Calculated properties

PBEsol at r2SCAN's lattice predicts that the Be_Ga-Si_Ga associate in monoclinic gallium oxide (q = 0, 4-coordinate Ga site, point group C1) has a mean distance from Si to 4 O neighbours (for the defect's Si) of 1.666 Å and a mean distance from Be to 2 O neighbours (for the defect's Be) of 1.661 Å.
r2SCAN+rVV10 predicts that one Sr atom on free-standing monolayer 1H-WS2 with a vacancy of one W and three of its S neighbours (cut from the upper face) (where it lands from above) (remark: this method missed its lab check) has a height above the sheet's mid-plane of 2.70 Å.
rev-vdW-DF2 gives the band of the rock of CH3 bonded to Si (mixed with the antisymmetric Si-C stretch of CH3 bonded to Si; the 3rd highest in wavenumber of 3 such; 3 modes per cell) at the reacting site after the step SiMe3Cl → SiMe3* + Cl* on (-111)-oriented monoclinic HfO2 with a bare surface (1.3 nm² supercell) (remark: not checked against measurements; the product may have lower forms) an infrared intensity (per cell, field normal to the surface) of 0.9 km/mol.
rev-vdW-DF2 on r2SCAN+rVV10 geometries gives one NO molecule in low-density amorphous SiO2 (at one cell's bottleneck, in a ring of 9 Si and 9 O atoms, centred 2.59 Å from the nearest atom of the undisturbed glass, closest contact O to O 2.72 Å) (remark: not checked against measurements; the glass is a bond-switching model; the search can miss sites where the gas takes an electron or reacts) a barrier to permeation (highest point of the easiest path through the glass, relative to the free gas) of -0.06 eV and a barrier to diffusion (highest point of the easiest path through the glass, relative to the lowest site) of 0.19 eV.
r²SCAN gives an O atom (bonded to 3 In and 1 Zn; 2.51 Å from the defect) at an O vacancy (charge +2; the missing O was bonded to 3 In; nearest metals In at 2.1 Å, In at 2.3 Å, In at 2.4 Å, In at 3.0 Å and In at 3.2 Å) in amorphous In-Ga-Zn-O (In:Ga:Zn = 5:1:6) (remark: not checked against measurements; a learned potential made the glass; without the cell's charged background, about 0.2 eV higher per unit of positive charge; with the core hole its sign may differ) an initial-state O 1s binding-energy shift (relative to its element's mean in the defect-free film) of 0.15 eV and an initial-state O 1s binding-energy shift (relative to the same atom without the defect) of 0.22 eV.
r2SCAN+rVV10 predicts that 12.5 cat.% Y + 6.25 cat.% Ti co-doped tetragonal HfO2 (P42/nmc) with compensating O vacancies on 3.12% of O sites (fully relaxed Hf26Y4Ti2O62 supercell, one special quasi-random structure) (remark: this method missed its lab check; the polar phase is strongly distorted; the tetragonal cell is distorted, and is tetragonal only on average) has an energy relative to the polar Pca21 phase of -19.3 meV per formula unit.
harmonic transition-state theory on optB88-vdW//rev-vdW-DF2 gives the formation of CH2OH* and H* from CH3OH* on the Ir(211) slab with Cp preadsorbed at a surface density of 1.6 nm⁻² (1.82 nm² surface supercell) (remark: the same calculation in rev-vdW-DF2 missed its lab check on clean surfaces' barriers) a log10 of the forward rate constant in s⁻¹ (200 °C) of 8.1, a log10 of the forward rate constant in s⁻¹ (300 °C) of 8.9, a log10 of the forward rate constant in s⁻¹ (400 °C) of 9.5, a log10 of the backward rate constant in s⁻¹ (300 °C, per site at unit coverages) of 3.0 and a log10 of the reaction probability per collision from the gas (300 °C, if the layer doesn't block it) of -0.8.
LAK ΔSCF on r2SCAN geometries predicts that an O atom (neighbours Ga at 1.93 Å (which has 5 O), In at 2.07 Å (6 O), In at 2.19 Å (6 O)) in amorphous In-Ga-Zn-O (In:Ga:Zn = 3:1:1) (quenched sample no. 7, free of defects) (remark: not checked against measurements; a learned potential made the glass) has a core-level O 1s binding-energy shift (relative to its element's mean in the defect-free film) of -0.72 eV.
PBEsol gives O diffusion along the coincidence interface of W(001) with TiN(001) (matched at 8:9 surface cells, rotated by 45°, TiN strained by -0.2% and -0.2%) (remark: the same calculation in r2SCAN missed its lab check; an idealized interface) an energy of the substitutional O above the most stable state of O there of 0.72 eV and an energy of the interstitial O above the most stable state of O there of 0.00 eV.
DD-PBE0 on r2SCAN geometries gives amorphous Y2Si2O7 with one added Co atom (q = +2 e, Fermi level in mid-gap, arithmetic mean over the global-minimum sites of the cells) (remark: not checked against measurements; a learned potential made the glass) a solution energy (against a free Co atom) of -3.64 eV.
LAK on r2SCAN geometries gives a Zn atom (bonded to 4 O; 2.71 Å from the defect) at interstitial H (charge -1; as a hydroxyl; nearest metals Zn at 2.4 Å, Zn at 2.4 Å, Zn at 2.7 Å, Zn at 2.9 Å and Ga at 3.3 Å) in amorphous Ga-Zn oxide (Ga:Zn = 1:2) (remark: such values missed their lab check; a learned potential made the glass; metals trap two of the electrons, and in HSE06 such forms are almost never as stable as charge +1; includes a lasting rearrangement of the glass) a quadrupole coupling C_Q of ⁶⁷Zn of 27.8 MHz.
a mean-field microkinetic model on rev-vdW-DF2 (worse than guessing on published processes) predicts that thermal ALD of Cu on Cu(111) from [Cu(iPr-amd)]2, then chd (doses: 10 Pa for 2 s then 100 Pa for 10 s, with 5 s purges, chd: 1,3-cyclohexadiene, iPr-amd: N,N'-diisopropylacetamidinate) (remark: this model missed its lab check; the precursor already loosens a ligand as it lands; the model has no sink for the precursor's carbon, so any that stays limits growth) has a lowest temperature of the ALD window (scanned from 50 to 400 °C) of 50 °C.
r²SCAN gives an O atom (bonded to 2 Ga and 2 Zn; 2.95 Å from the defect) at interstitial H (charge -1; as H on metal; nearest metals Ga at 1.5 Å, Zn at 2.4 Å, Ga at 2.5 Å, Ga at 2.9 Å and Ga at 3.3 Å) in a-GaZnO (Ga:Zn = 2:1) (remark: such values missed their lab check; a learned potential made the glass; usually not the lowest form at this charge) a quadrupole coupling C_Q of ¹⁷O of 3.00 MHz and a field-gradient asymmetry η of 0.52.
rev-vdW-DF2 gives the splitting of surface-bound AlH(CH3)2 into surface-bound Al(CH3)2 and H on the Al/Co-terminated (110) face of CoAl already carrying 6.6 adsorbed chlorine atoms per square nanometer (0.91 nm² surface supercell) (remark: this method missed its lab check on clean surfaces' barriers) an activation barrier from the adsorbed reactant of 0.19 eV, a reverse activation barrier from the separately adsorbed products of 0.46 eV and an energy of the transition state relative to the gas-phase reactant of -1.79 eV.
rev-vdW-DF2 gives MoOF4 adsorbed on Mo(110) already carrying 14.3 Al adatoms per square nanometre (1.12 nm² surface supercell) (remark: an adsorbed state may be short-lived; it may split as it lands) a net Bader charge on the adsorbate of -3.40 e, a work function change on adsorption of 0.29 eV and a highest harmonic wavenumber of the adsorbate of 641 cm-1.
r²SCAN predicts that P substituting for Sc at the coincidence interface of Al3Sc(111) with Ru(0001) (one solute atom per 0.87 nm², matched at 3:13 surface cells, rotated by 16.1°, Ru strained by 2.7% and 2.7%) (remark: not checked against measurements; an idealized interface, with no sites tried inside the Ru; the solute relaxes over 1 Å off that site) has a segregation energy from a substitutional site in bulk Al3Sc (negative if bound) (most stable site) of -1.97 eV.